Relaxed structures from a DFT study of SiMe4 adsorbed on bare Al(111)

They can include metastable forms and reference structures, such as a clean host or a free molecule. Learned potentials proposed many of the starting structures, and made any amorphous part.

A slab (Al64C4H12Si), relaxed in r2SCAN+rVV10 with the first 32 atoms held:
81
Lattice="11.281 0 0 -5.6405 9.7697 0 0 0 28" pbc="T T F"
Al 0 1.628 5
Al 2.82 1.628 5
Al 5.641 1.628 5
Al 8.461 1.628 5
Al -1.41 4.071 5
Al 1.41 4.071 5
Al 4.23 4.071 5
Al 7.051 4.071 5
Al -2.82 6.513 5
Al 0 6.513 5
Al 2.82 6.513 5
Al 5.641 6.513 5
Al -4.23 8.956 5
Al -1.41 8.956 5
Al 1.41 8.956 5
Al 4.23 8.956 5
Al 1.41 0.814 7.303
Al 4.23 0.814 7.303
Al 7.051 0.814 7.303
Al 9.871 0.814 7.303
Al 0 3.257 7.303
Al 2.82 3.257 7.303
Al 5.641 3.257 7.303
Al 8.461 3.257 7.303
Al -1.41 5.699 7.303
Al 1.41 5.699 7.303
Al 4.23 5.699 7.303
Al 7.051 5.699 7.303
Al -2.82 8.141 7.303
Al 0 8.141 7.303
Al 2.82 8.141 7.303
Al 5.641 8.141 7.303
Al 2.805 0.01 9.625
Al 5.627 0.011 9.62
Al 8.448 0.008 9.621
Al 11.269 0.007 9.626
Al 1.399 2.448 9.624
Al 9.857 2.447 9.617
Al 4.217 2.451 9.627
Al 7.035 2.451 9.623
Al -0.012 4.89 9.609
Al 2.81 4.89 9.62
Al 5.627 4.893 9.627
Al 8.443 4.893 9.618
Al -1.427 7.337 9.613
Al 1.4 7.337 9.612
Al 4.221 7.335 9.622
Al 7.036 7.336 9.627
Al 8.441 1.638 11.949
Al -1.431 4.08 11.927
Al 1.393 4.082 11.946
Al -2.84 6.524 11.949
Al -0.019 6.524 11.92
Al 2.805 6.523 11.937
Al -1.431 8.97 11.942
Al 1.39 8.966 11.945
Al -0.018 1.64 11.954
Al 2.801 1.64 11.961
Al 5.621 1.64 11.956
Al 4.212 4.082 11.961
Al 7.031 4.082 11.956
Al 5.622 6.524 11.962
Al -4.249 8.967 11.962
Al 4.212 8.966 11.954
H -0.717 4.694 14.825
H 1.721 6.58 14.868
H -1.132 7.755 14.885
C -0.726 4.691 15.92
C 1.702 6.546 15.962
C -1.118 7.722 15.979
H -1.758 4.524 16.239
H -0.13 3.837 16.25
H 2.357 5.728 16.275
H 2.137 7.48 16.326
H -2.153 7.619 16.317
H -0.746 8.687 16.331
Si -0.049 6.307 16.585
C -0.053 6.269 18.457
H 0.566 5.453 18.838
H -1.063 6.127 18.848
H 0.335 7.201 18.874

A slab (Al64C4H12Si), relaxed in r2SCAN+rVV10 with the first 32 atoms held:
81
Lattice="11.281 0 0 -5.6405 9.7697 0 0 0 28" pbc="T T F"
Al 0 1.628 5
Al 2.82 1.628 5
Al 5.641 1.628 5
Al 8.461 1.628 5
Al -1.41 4.071 5
Al 1.41 4.071 5
Al 4.23 4.071 5
Al 7.051 4.071 5
Al -2.82 6.513 5
Al 0 6.513 5
Al 2.82 6.513 5
Al 5.641 6.513 5
Al -4.23 8.956 5
Al -1.41 8.956 5
Al 1.41 8.956 5
Al 4.23 8.956 5
Al 1.41 0.814 7.303
Al 4.23 0.814 7.303
Al 7.051 0.814 7.303
Al 9.871 0.814 7.303
Al 0 3.257 7.303
Al 2.82 3.257 7.303
Al 5.641 3.257 7.303
Al 8.461 3.257 7.303
Al -1.41 5.699 7.303
Al 1.41 5.699 7.303
Al 4.23 5.699 7.303
Al 7.051 5.699 7.303
Al -2.82 8.141 7.303
Al 0 8.141 7.303
Al 2.82 8.141 7.303
Al 5.641 8.141 7.303
Al 2.807 0.009 9.628
Al 5.622 0.01 9.615
Al 8.449 0.01 9.607
Al 11.274 0.008 9.617
Al 1.399 2.45 9.625
Al 4.215 2.452 9.625
Al 7.036 2.454 9.619
Al 9.859 2.453 9.618
Al -0.014 4.892 9.619
Al 2.809 4.89 9.623
Al 5.628 4.893 9.628
Al 8.446 4.895 9.625
Al -1.427 7.336 9.623
Al 1.396 7.333 9.61
Al 4.222 7.331 9.616
Al 7.039 7.335 9.628
Al -0.018 1.639 11.948
Al 5.619 1.643 11.943
Al 8.442 1.641 11.936
Al -1.429 4.083 11.949
Al -0.02 6.525 11.939
Al 2.804 6.525 11.941
Al 1.393 8.97 11.919
Al 4.216 8.964 11.923
Al 2.801 1.641 11.963
Al 1.392 4.083 11.952
Al 4.211 4.084 11.962
Al 7.031 4.084 11.959
Al -2.839 6.526 11.96
Al 5.623 6.525 11.961
Al -4.248 8.967 11.962
Al -1.428 8.968 11.958
H 1.158 7.589 14.849
H 3.559 9.578 14.763
H 6.311 0.856 14.928
C 1.229 7.586 15.941
C 3.604 9.507 15.855
C 6.39 0.831 16.02
H 4.285 8.688 16.101
H 9.69 0.665 16.223
H 1.876 6.752 16.224
H 6.751 1.811 16.343
H 0.229 7.382 16.334
H 5.381 0.699 16.418
Si 1.894 9.222 16.568
C 1.994 9.189 18.437
H 8.018 0.364 18.83
H 2.657 8.393 18.785
H 1.011 9.02 18.884

A slab (Al64C4H12Si), relaxed in rev-vdW-DF2 with the first 32 atoms held:
81
Lattice="11.4311 0 0 -5.7155 9.8996 0 0 0 28.3724" pbc="T T F"
Al 0 1.65 5.066
Al 2.857 1.65 5.066
Al 5.716 1.65 5.066
Al 8.573 1.65 5.066
Al -1.429 4.125 5.066
Al 1.429 4.125 5.066
Al 4.286 4.125 5.066
Al 7.145 4.125 5.066
Al -2.857 6.6 5.066
Al 0 6.6 5.066
Al 2.857 6.6 5.066
Al 5.716 6.6 5.066
Al -4.286 9.075 5.066
Al -1.429 9.075 5.066
Al 1.429 9.075 5.066
Al 4.286 9.075 5.066
Al 1.429 0.825 7.4
Al 4.286 0.825 7.4
Al 7.145 0.825 7.4
Al 10.002 0.825 7.4
Al 0 3.3 7.4
Al 2.858 3.3 7.4
Al 5.716 3.3 7.4
Al 8.573 3.3 7.4
Al -1.429 5.775 7.4
Al 1.429 5.775 7.4
Al 4.286 5.775 7.4
Al 7.145 5.775 7.4
Al -2.857 8.249 7.4
Al 0 8.249 7.4
Al 2.858 8.249 7.4
Al 5.716 8.249 7.4
Al 2.858 0 9.748
Al 7.156 2.473 9.745
Al -2.85 4.941 9.746
Al -1.423 7.417 9.732
Al 1.443 7.416 9.74
Al 0.01 9.898 9.731
Al -1.417 2.468 9.758
Al 1.437 2.47 9.762
Al 4.291 2.475 9.751
Al 0.011 4.938 9.751
Al 2.868 4.942 9.758
Al 5.722 4.946 9.756
Al -4.284 7.421 9.752
Al 4.299 7.419 9.758
Al -5.707 9.895 9.762
Al 2.874 9.896 9.75
Al 0.02 1.638 12.14
Al 2.878 1.639 12.134
Al 5.735 1.643 12.094
Al 8.593 1.638 12.123
Al -1.409 4.113 12.124
Al 1.45 4.114 12.139
Al 4.306 4.114 12.136
Al 7.163 4.114 12.118
Al -2.842 6.586 12.095
Al 0.019 6.586 12.091
Al 2.88 6.587 12.123
Al 5.734 6.588 12.136
Al -4.267 9.062 12.134
Al -1.411 9.065 12.076
Al 1.45 9.064 12.09
Al 4.307 9.062 12.139
H 5.541 0.278 14.921
H -1.719 7.461 14.925
H 1.397 7.486 14.979
C 5.517 0.266 16.024
C -1.719 7.492 16.029
C 1.355 7.513 16.082
H 4.615 0.814 16.34
H -2.651 7.988 16.345
H 6.395 0.827 16.38
H -1.752 6.451 16.387
H 1.388 6.471 16.438
H 2.268 8.019 16.434
Si -0.199 8.398 16.675
C -0.234 8.421 18.557
H -1.133 8.933 18.932
H -0.234 7.4 18.968
H 0.644 8.946 18.965

A slab (Al64C4H12Si), relaxed in vdW-DF2 with the first 32 atoms held:
81
Lattice="11.5698 0 0 -5.7849 10.0198 0 0 0 28.7168" pbc="T T F"
Al 0 1.67 5.128
Al 2.892 1.67 5.128
Al 5.785 1.67 5.128
Al 8.678 1.67 5.128
Al -1.446 4.175 5.128
Al 1.446 4.175 5.128
Al 4.338 4.175 5.128
Al 7.231 4.175 5.128
Al -2.892 6.68 5.128
Al 0 6.68 5.128
Al 2.892 6.68 5.128
Al 5.785 6.68 5.128
Al -4.338 9.185 5.128
Al -1.446 9.185 5.128
Al 1.446 9.185 5.128
Al 4.338 9.185 5.128
Al 1.446 0.835 7.49
Al 4.338 0.835 7.49
Al 7.231 0.835 7.49
Al 10.124 0.835 7.49
Al 0 3.34 7.49
Al 2.892 3.34 7.49
Al 5.785 3.34 7.49
Al 8.678 3.34 7.49
Al -1.446 5.845 7.49
Al 1.446 5.845 7.49
Al 4.338 5.845 7.49
Al 7.231 5.845 7.49
Al -2.892 8.349 7.49
Al 0 8.349 7.49
Al 2.892 8.349 7.49
Al 5.785 8.349 7.49
Al -1.428 7.498 9.845
Al 0.023 10.012 9.841
Al -1.419 2.49 9.878
Al 1.469 2.491 9.887
Al 4.355 2.498 9.871
Al 7.257 2.497 9.86
Al -2.872 4.993 9.865
Al 0.026 4.987 9.869
Al 2.919 4.992 9.879
Al 5.805 4.999 9.877
Al -4.323 7.503 9.872
Al 1.477 7.496 9.852
Al 4.368 7.501 9.879
Al -5.761 10.007 9.887
Al -2.881 10.013 9.867
Al 2.927 10.008 9.866
Al 5.823 1.652 12.24
Al 0.037 6.657 12.235
Al -1.408 9.165 12.218
Al 1.487 9.163 12.227
Al 0.039 1.647 12.308
Al 2.933 1.648 12.301
Al 8.714 1.648 12.276
Al -1.409 4.154 12.282
Al 1.486 4.154 12.305
Al 4.379 4.153 12.301
Al 7.269 4.153 12.276
Al -2.856 6.656 12.251
Al 2.935 6.655 12.28
Al 5.825 6.656 12.303
Al -4.299 9.161 12.298
Al 4.378 9.16 12.306
H 5.989 0.35 15.229
H -1.73 7.864 15.246
H 1.395 7.447 15.278
C 5.974 0.332 16.323
C -1.712 7.903 16.34
C 1.357 7.48 16.371
H 6.921 0.757 16.672
H 5.169 0.997 16.652
H 1.241 6.451 16.727
H -1.892 6.887 16.707
H 2.328 7.845 16.723
H -2.554 8.526 16.66
Si -0.06 8.587 16.977
C -0.077 8.613 18.872
H -0.22 7.609 19.282
H 0.863 9.003 19.272
H -0.886 9.244 19.253
